First-principles data

rev-vdW-DF2 on r²SCAN+rVV10 geometries run on amorphous As2Se3, reaction As-Se + HCl → As-Cl + H-Se of one molecule with one As-Se bond, lowest found in a search over such bonds (remark: the same calculation in r2SCAN+rVV10 missed its lab check on reaction energies; a learned potential made the glass) finished: reaction energy relative to the gas-phase molecule and the pristine glass (negative = exothermic) = -0.32 eV
PBE0-D3(BJ) on r²SCAN+rVV10 geometries run on InGaZnO₄ glass, reaction In-O + H2S → In-SH + H-O of one molecule with one In-O bond, at one 2.07 Å bond picked for a low transition state and for a low product, with the attacked In bonded to 5 O, and the leaving O to 1 Zn, 2 Ga and 1 In at angles of 93°, 117° and 129° to the bond (remark: the same calculation in r2SCAN+rVV10 missed its lab check on reaction energies; a learned potential made the glass; other bonds change too; the search is unsure in glasses with a metal; the molecule splits at another bond first; the attacked bond doesn't fully break) finished: reaction energy relative to the gas-phase molecule and the pristine glass (negative = exothermic) = -0.60 eV
RPBE//rev-vdW-DF2 run on the reaction CH2N* → HCN* + H* on Si/Ti-terminated Ti5Si3(0001) (remark: not checked against measurements; the program warned about an electronic state) finished: energy change of the surface reaction, each species adsorbed on its own = -1.45 eV
RPBE//r²SCAN+rVV10 run on 3/4-ML F-covered GaN(0001) (ML = one F per top Ga), etch step *GaF + HCl(g) → *GaF-Cl + H (on 1 N), where Cl is shared with Ga (HCl splitting its H-Cl bond), at a site where one Ga atom starts bonded to F at 1.77, N at 1.95, N at 1.97, N at 1.97 Å, 1.05 nm² cell (remark: not checked against measurements; other bonds change too; the polar slab has an unscreened field) finished: reaction energy with the separated reactants as the zero of energy = -0.33 eV
rev-vdW-DF2 run on *Hf(NH₃)Cl → *Hf(NH₂)Cl + *H on the Hf/N-terminated HfN(100) facet (remark: this method puts whole depositions too far uphill) finished: energy change of the surface reaction, each species adsorbed on its own = -1.83 eV
r²SCAN+rVV10//rev-vdW-DF2 run on CH₃C(O)₂CHC(O)O(a) → CH₃C(O)₂CC(O)O(a) + H(a) on the Rh(100) facet (remark: not checked against measurements) finished: energy change of the surface reaction, each species adsorbed on its own = 0.09 eV
RPBE//r²SCAN+rVV10 run on clean RuO₂(110), reaction Ti(NMe2)4 → Ti(NMe2)3* + NMe2* (dissociative adsorption), 1.18 nm² cell (remark: not checked against measurements; its electronic state is in doubt; other bonds change too; r2SCAN+rVV10's magnetism here may be an artefact) finished: reaction energy with the separated reactants as the zero of energy, to the product = 0.87 eV
RPBE//rev-vdW-DF2 run on transfer of one nitrogen atom from adsorbed MoNBr₂ to the Mo/N-terminated β-Mo₂N(001) surface to leave adsorbed MoBr₂ (remark: this method puts whole depositions too far uphill) finished: energy change of the surface reaction, each species adsorbed on its own = 0.10 eV
rev-vdW-DF2//r²SCAN+rVV10 run on (101̄0)-oriented β-Si₃N₄ covered by NH₂ and NH species at respective areal densities of 4.5 and 4.5 per nm², etch step (*N)3Si(NH2) + HF(g) + H2O(g) → (*N)2SiF(NH2) + *NH + H2O(g) (HF breaking the Si-N back bond, with H2O as the proton's relay), 1.32 nm² cell (remark: not checked against measurements) finished: relative energy of the separated products (separated reactants = 0) = -0.48 eV, reaction energy ΔE at the most favourable site found (isolated reactants to isolated products) = -0.77 eV
rev-vdW-DF2 run on cleavage of SiH₂I₂* into SiH₂I* + I* on a NiSi₂(111) slab terminated by Si and pre-covered by 5.2 CH₂CHCH₂ per nm², 1.15 nm² cell (remark: not checked against measurements; the surface itself rearranges; the layer has a lower arrangement that the search missed; the search may have missed a lower arrangement of the layer) finished: energy change of the surface reaction, each species adsorbed on its own = -0.27 eV
rev-vdW-DF2 run on the reaction Ir(MeCp)(cod)* + O* → Ir(cyclo[CCH2CH2CHCHCH2CH2CH])(MeCp)* + OH* on Ir(100), cod: 1,5-cyclooctadiene (remark: this method puts whole depositions too far uphill; an adsorbate's ring lies on the surface, and has nearly left its metal) finished: energy change of the surface reaction, each species adsorbed on its own = -3.48 eV
r²SCAN+rVV10 run on TiO₂ glass, reaction Ti-O + CH3OH → Ti-OCH3 + H-O of one molecule with one Ti-O bond, at one 1.93 Å bond picked for a low product, with the attacked Ti bonded to 5 O, and the leaving O to 2 Ti at an angle of 155° to the bond (remark: this method missed its lab check on reaction energies; a learned potential made the glass; other bonds change too; the search is unsure in glasses with a metal; the attacked bond doesn't fully break; includes a lasting rearrangement of the glass) finished: reaction energy relative to the gas-phase molecule and the pristine glass (negative = exothermic) = -0.25 eV